| Formula | Space group | System | Functional | Remark | Result |
|---|---|---|---|---|---|
| orthorhombic CaSn₄Se₅ | No. 71 | - | r²SCAN | - | lattice constant a 4.254 Å; lattice constant b 6.011 Å; lattice constant c 21.32 Å |
| orthorhombic Ta₂NbAsP₂(010) | No. 38 | t_film = 5.0 Å | r2SCAN+D3(BJ)-ATM | - | work function 4.4 eV |
| monoclinic In₄Bi(001) | No. 12 | t_film = 16.5 Å | DFT-LDA | - | calculated band gap 0.0 eV |
| tetragonal TaPd₅Al | No. 123 | neutral Pd on the Ta site, 28-atom cell, μ_i = μ_i(pure element) | MS1 | doubtful: it includes the strain energy of another functional's geometry | formation energy 1.7 eV |
| Sr3CaSe4 | Pm-3m | Ba substituting for Sr, 1 in 12 | MACE-MPA-0 (machine-learned potential) | - | substitution energy 0.3 eV |
| Mg2Pd | I4/mcm | (101) surface, 6.3 Å film | HSE | - | work function 3.8 eV |
| tetragonal ordered TiIn₀.₅Al₀.₅ | No. 123 | - | PBEsol+DMFT | - | largest lasting moment of a d shell in the paramagnet 0.322 μB; largest instantaneous moment of a d shell 1.669 μB; mass enhancement of the quasiparticles 1.339 |
| tetragonal Ti₃Ru₂Cu(101) | No. 123 | t_film = 8.7 Å | r²SCAN | - | mean distance to the nearest neighbour 2.530 Å; distance between the film's outermost nuclei 7.334 Å; shortest distance between two atoms 2.442 Å |